DFT results

CdMgS4Zn2 (space group #160) (ε_biax = +1.5% in the (0001) plane) was studied in r²SCAN, where its lattice strain perpendicular to the (0001) planes equals -1.095 %.

Within HSE06+D3, BiSe3Sn (space group #148) (ε_biax = +1.6% in the (0001) plane) is found to have a lattice strain perpendicular to the (0001) planes of -1.434 %.

Within r2SCAN+D3(BJ), Hf5S6Te4 (space group #156) (ε_biax = +0.75% in the (0001) plane) is found to have a lattice strain perpendicular to the (0001) planes of -0.415 %.

Within r²SCAN, GePdPt (space group #186) (ε_biax = -1.2% in the (0001) plane) is found to have a lattice strain perpendicular to the (0001) planes of 2.037 %.

CuS2Sc5Se6 (space group #160) (ε_biax = -0.5% in the (0001) plane) was studied in HSE, where its lattice strain perpendicular to the (0001) planes equals 0.435 %.

Within r2SCAN+D3(BJ), Ga8Se5Te3 (space group #156) (ε_biax = +1.5% in the (0001) plane) is found to have a lattice strain perpendicular to the (0001) planes of -0.786 %.

La2NiO6V (space group #148) (ε_biax = -0.5% in the (0001) plane) was studied in r²SCAN (remark: not the ground state), where its lattice strain perpendicular to the (0001) planes equals 0.418 %.

AuSbZn (space group #186) (ε_biax = +3% in the (0001) plane) was studied in GGA-PBEsol, where its lattice strain perpendicular to the (0001) planes equals -2.269 %.

Mo3W4 (space group #166) (ε_biax = +1.2% in the (0001) plane) was studied in r²SCAN, where its lattice strain perpendicular to the (0001) planes equals -1.015 %.

In7GaP5Sb3 (space group R3m) (-0.75% biaxial strain in the (0001) plane) was studied in r²SCAN, where its lattice strain perpendicular to the (0001) planes equals 0.408 %.

Within r²SCAN, GeNi2 (space group #189) (ε_biax = +1% in the (0001) plane) is found to have a lattice strain perpendicular to the (0001) planes of -1.557 %.

Mo3Nb4W2 (space group #164) (ε_biax = -1% in the (0001) plane) was studied in r²SCAN, where its lattice strain perpendicular to the (0001) planes equals 1.191 %.